DFT results

Compound; Space group; System; Method; Result
AlB2N3; P63mc, hexagonal; -1% biaxial strain in the (0001) plane; r²SCAN; "ΔE vs. the undeformed cell 3.649 meV atom⁻¹; average in-plane stress (tensile positive) -7.456 GPa"
KLiTe; P4/nmm; -; r²SCAN; ΔEf -1.28 eV atom⁻¹